DFT results

At the r2SCAN with spin–orbit coupling level, monoclinic C8H18Cl3FeN2O6 [C2] shows an iron orbital moment m_orb for the [−0.54 0 1] spin direction of 0.026 μ_B and a Fe orbital moment for magnetization along the b axis of 0.018 μ_B.
At the r2SCAN level, the 189Os Mössbauer spectrum of LuOsB2 [Pnma] shows an Os IS (vs. 189Ir source) of -0.07 mm/s, an Os quadrupole coupling constant of 12.06 mm/s, an osmium electric field gradient (V_zz) of 16.9 ×10²¹ V/m² and an asymmetry parameter η of the Os EFG tensor of 0.68.
According to r2SCAN with HSE06 band edges, Mn on the La site (Mn(La)) in monoclinic Ba2LaAg5S6 [C2/m] (in the growth limit that most favours this defect) has a formation energy at the VBM for charge state 0 of 1.20 eV.
At the HSE06 with spin–orbit coupling level, electrons as charge carriers in triclinic ZrTiO4 [P1] (remark: The electrons are so heavy that they may hop rather than move in bands, which the calculation assumes) shows a (S²σ/τ)_max at T = 900 K of 11 ×10¹⁰ W/(m K² s).
At the r2SCAN level, ScVSb [Pnma] (remark: The state that began with all its spins parallel has lost its moments, and lies 143 meV per spin above this order in r2SCAN, which is far less than parallel spins do in the model. So its spins don't follow the model, and none of these values can be relied on) shows a critical temperature for antiferromagnetic order of 625 K, a fastest spin-wave speed of 98 km s⁻¹ and a minimum spin-wave velocity of 71 km s⁻¹.
At the r2SCAN level, Au-197 Mossbauer data on monoclinic Ag8AuZn2 [C2/m] shows a quadrupole splitting ΔE_Q of Au of -0.77 mm/s, a gold electric field gradient (V_zz) of -7.21 ×10²¹ V/m² and an asymmetry parameter η of the Au EFG tensor of 0.26.
According to r2SCAN+rVV10, monoclinic K5AuBr4 [C2/m] has a gold electric field gradient (V_zz) of -0.68 ×10²¹ V/m², an asymmetry parameter η of the Au EFG tensor of 0.67, an absolute value of eQV_zz/h at the gold nucleus of 8.99 MHz and a highest NQR transition frequency for Au of 4.82 MHz.
According to r2SCAN+U, EuHBr [P4/nmm] has a Curie–Weiss temperature of -5.9 K.
At the HSE06 with spin–orbit coupling level, the InP/In0.1875Al0.8125As0.875P0.125 heterojunction, strained to InP (001) shows a conduction band step from InP to In0.1875Al0.8125As0.875P0.125 of 0.441 eV.
According to r2SCAN with HSE06 band edges, an O self-interstitial (O(i)) in palmierite-type Ba3(PO4)2 (in the growth limit that most favours this defect) has a formation energy at the VBM for charge state +2 of 1.25 eV.
According to r2SCAN with spin–orbit coupling, hexagonal Ru2B3 [P6_3/mmc] (remark: The undoped crystal's own electrons and holes change the coefficient by 10 μV/K or more up to 10²¹ per cm³ at 300 K, up to 10²¹ at 600 K and up to 10²¹ at 900 K, and the second set's often at heavier doping and lower temperature too. Those values hang on the overlap, and on giving electrons and holes the same relaxation time. r2SCAN can close a real gap) has a thermopower S (undoped, a direction, 300 K) of 1 μV K⁻¹, a thermopower S (undoped, a direction, 600 K) of 2 μV K⁻¹, a thermopower S (undoped, a direction, 900 K) of 3 μV K⁻¹ and a S_c (undoped, 300 K) of 5 μV K⁻¹.
At the r2SCAN level, Ir-193 Mossbauer data on rhombohedral CaNiIr2Al4 [R-3m] shows a quadrupole splitting ΔE_Q of Ir of 0.10 mm/s.